DFT results

formula & symmetry & method & result \\
\hline
Cs$_2$CaEuSb$_2$ & P$\bar{4}$m2 & r2SCAN+rVV10 & principal EFG component V$_{zz}$ at the Sb site -6.42 ×10²¹ V/m²; electric field gradient asymmetry η at the antimony nucleus 0.23; magnitude of the Sb quadrupole coupling constant 84.3 MHz; maximum antimony nuclear quadrupole resonance (NQR) frequency 25.0 MHz \\
C19H7BF10O & P-1 & r2SCAN+rVV10 & principal EFG component V$_{zz}$ at the B site 3.35 ×10²¹ V/m²; electric field gradient asymmetry η at the boron nucleus 0.19; magnitude of the B quadrupole coupling constant 3.29 MHz; maximum boron nuclear quadrupole resonance (NQR) frequency 1.65 MHz; principal EFG component V$_{zz}$ at the O site 13.7 ×10²¹ V/m²; electric field gradient asymmetry η at the oxygen nucleus 0.24 \\